With DFT (PBEsol), we obtain for VSe (#194) ((0001)-plane biaxial strain: -0.8%) (remark: not the ground state; without LO-TO splitting) a highest Γ-point phonon frequency of 256 cm-1. With DFT (PBEsol), we obtain for Ta4CuIrAl4 (#38) (remark: without LO-TO splitting) a highest Γ-point phonon frequency of 363 cm-1. Calculations on AlP (#136) ((100)-plane biaxial strain: -1.5%) with r2SCAN meta-GGA (remark: without LO-TO splitting) yield a highest Γ-point phonon frequency of 475 cm-1. With MACE-MPA-0 (machine-learned potential), we obtain for Ni2Fe3 (#71) (remark: without LO-TO splitting) a highest Γ-point phonon frequency of 228 cm-1. Calculations on CaZn3SeTe3 (#160) (under biaxial strain of +1.6% in the (0001) plane, other dimensions fixed) with DFT (PBEsol) (remark: without LO-TO splitting) yield a highest Γ-point phonon frequency of 220 cm-1. Calculations on In2TiO5 (#63) with r2SCAN meta-GGA (remark: without LO-TO splitting) yield a highest Γ-point phonon frequency of 790 cm-1. With DFT (PBEsol), we obtain for Rb4GaBr5 (#79) (fixed K4GaBr5 cell) (remark: without LO-TO splitting) a highest Γ-point phonon frequency of 129 cm-1. With optPBE-vdW, we obtain for KCs2P (Fm-3m) (remark: without LO-TO splitting) a highest Γ-point phonon frequency of 117 cm-1. With MACE-MPA-0 (machine-learned potential), we obtain for Mg2Hf3Cu (#123) (remark: without LO-TO splitting) a highest Γ-point phonon frequency of 227 cm-1. With rVV10, we obtain for NbF4 (#139) (ε_[100] = -2%, uniaxial) (remark: without LO-TO splitting) a highest Γ-point phonon frequency of 586 cm-1. With DFT (PBEsol), we obtain for LiGaS2 (#115) (remark: without LO-TO splitting) a highest Γ-point phonon frequency of 408 cm-1. Calculations on GaAl3P2Bi2 (#160) with MACE-MPA-0 (machine-learned potential) (remark: without LO-TO splitting) yield a highest Γ-point phonon frequency of 412 cm-1. Calculations on Ti4SiO (#10) with r2SCAN meta-GGA (remark: without LO-TO splitting) yield a highest Γ-point phonon frequency of 624 cm-1. With r2SCAN meta-GGA, we obtain for HfTaAl2 (#65) (remark: without LO-TO splitting) a highest Γ-point phonon frequency of 329 cm-1. Calculations on CsTlCu2Br3Cl (#1) with r2SCAN meta-GGA (remark: without LO-TO splitting) yield a highest Γ-point phonon frequency of 354 cm-1. Calculations on Mg2Cd5STe6 (#160) ((0001)-plane biaxial strain: +1.2%) with DFT (PBEsol) (remark: without LO-TO splitting) yield a highest Γ-point phonon frequency of 353 cm-1.